{"formula": "rhombohedral In2N3Zr5(10-11) surface", "sg": "R-3m", "xc": "r2SCAN", "surface energy [J/m²]": 1.66}
{"formula": "CdBeSe2", "sg": "Pna21", "xc": "HSE06", "calculated least direct gap [eV]": 2.87}
{"formula": "monoclinic Li3O16Ti6Zn3", "sg": "P21", "xc": "HSE06", "volume [Å³ per atom]": 10.5}
{"formula": "monoclinic As7Ge4InRb2", "sg": "Cm", "xc": "r2SCAN", "volume [Å³ per atom]": 28.7}
{"formula": "cubic Au7Rh", "sg": "Fm-3m", "xc": "Meep, on r2SCAN", "wire-grid extinction ratio at 365 nm [dB]": 18.6, "wire-grid transmittance at 365 nm [%]": 63}
{"formula": "cubic MoZn3", "sg": "Pm-3m", "xc": "r2SCAN", "volume [Å³ per atom]": 14.0}
{"formula": "IrCuB", "sg": "Fdd2", "case": "(010) surface", "xc": "r2SCAN", "work function [eV]": 5.25}
{"formula": "tetragonal As2Ni2Sm(103) surface", "sg": "I4/mmm", "case": "ISPIN = 1", "xc": "r2SCAN", "work function [eV]": 3.99}
{"formula": "trigonal Ge2O6Zr", "sg": "P-31m", "xc": "r2SCAN", "lattice thermal conductivity in its best direction at 300 K by the Boltzmann equation in r2SCAN [W/(m K)]": 17.75}
{"formula": "cubic SbSc3Te3", "sg": "Pm-3m", "xc": "r2SCAN", "bulk modulus [GPa]": 60}
{"formula": "tetragonal Ge2MnPt7", "sg": "I4/mmm", "xc": "phonons alone in PBEsol, with the spins held in order, at 300 K", "phonon-limited mean free path of electrons at 300 K [nm]": 8.4, "phonon-limited resistivity at 300 K [μΩ cm]": 25.94}
{"formula": "Ca2HfO4", "sg": "Pbam", "xc": "an optimally tuned hybrid (PBE-based, with a spin-orbit correction)", "calculated excess of the least direct gap over the band gap, by the optimally tuned hybrid [eV]": 0.00}